Simulation summary

At the HSE06 level, substitutional magnesium on the indium site (site 2 of 2) in ScIn2GaN4 (R3m) (1 out of 8) (remark: doubtful: a missing or small moment may come from starting with too little spin, or none) shows a calculated widest gap near the Fermi level of 2.386 eV and a calculated gap between filled and empty levels of 0.000 eV. According to EAM (force field), Pd3Cu2 (110) (P4/mmm) (film thickness 7.7 Å) has a surface energy of 1.6 J/m2. According to PBEsol, Ra2PbTeO6 (110) (Fm-3m) (film thickness 9.2 Å) has an ionization energy of 4.8 eV. At the LDA level, Ni2AlGe3 (C2221) shows a calculated band gap of 0.0 eV. According to r2SCAN, substitutional bismuth on the tin site in SnPtO4 (P2/m) (1 out of 4) has a substitution energy of 2.9 eV. According to PBEsol, ScAgCuIn (F-43m) has a lowest optical phonon at the zone centre (negative if imaginary) of 105.0 cm⁻¹. According to r2SCAN, IrRuPtNiSi4 (Ima2) has a formation energy of -0.5 eV/atom. According to SevenNet-0 (machine-learned potential), substitutional tungsten on the gallium site in SC16 gallium(III) arsenide (1 out of 16) has a substitution energy of 1.9 eV. According to vdW-DF3-opt1, MoPt2 (Immm) has a density of states within about 0.2 eV of the Fermi level of 0.632 states/eV per atom and a mean Fermi velocity of 5.192 10⁵ m/s. According to MACE-MPA-0 (machine-learned potential), Ca6GaAl (I4/mmm) has a bulk modulus of 22 GPa. At the r2SCAN0 level, Ca2ZnCdAsP (Pm) shows a calculated band gap of 2.0 eV. At the PBEsol level, FeCo4Ni4 (I4/mmm) shows a formation energy of 0.0 eV/atom. According to HSE06, thallium tetracyanoborate (C2/c) has a calculated widest gap near the Fermi level of 6.600 eV and a calculated gap between filled and empty levels of 6.600 eV. According to mBEEF, TiRu4Si3 (Pmmm) has a formation energy of -0.8 eV/atom. At the PBEsol+DMFT level, SrNi2Zn3 (P6/mmm) shows a largest lasting moment of a d shell in the paramagnet of 0.038 μB, a largest instantaneous moment of a d shell of 0.882 μB and a mass enhancement of the quasiparticles of 1.142. According to HISS, Sr3SiCl2 (100) (Immm) (film thickness 12.2 Å) has an electron affinity of 2.0 eV.